a free-standing (101) slab of tetragonal (P42/nmc) HfO$_{2}$ with 5 cation layers (Miller indices refer to a 3.6 × 3.6 × 5.2 Å cell, 1 O per 45 Å² cell on each surface replaced by 2 Cl each) was studied in PBEsol on r2SCAN+rVV10 geometries (remark: not checked against measurements; the bare film is only metastable), where its substitution energy per O replaced with 2 Cl, relative to the clean slab, with HCl as reactant and H$_{2}$O as by-product (negative if exothermic) equals -2.017 eV.